First-principles data

Q: What does r2SCAN meta-GGA give for Al2Ca5Si2N8 (space group No. 60)?
A: The electric field gradient Vzz at Al is 2.82 ×10²¹ V/m², the ηQ(Al) is 0.69, the magnitude of CQ(Al) is 9.99 MHz, the highest zero-field quadrupole resonance frequency of the Al nuclei is 2.78 MHz, the electric field gradient Vzz at Si is 3.95 ×10²¹ V/m² and the ηQ(Si) is 0.82.

Task: estimate the r2SCAN meta-GGA result for FeCoGeSi (space group P21).
Answer: electric field gradient Vzz at Fe -2.09 ×10²¹ V/m², ηQ(Fe) 0.83, electric field gradient Vzz at Co 3.67 ×10²¹ V/m², ηQ(Co) 0.17, magnitude of CQ(Co) 37.3 MHz and highest zero-field quadrupole resonance frequency of the Co nuclei 7.96 MHz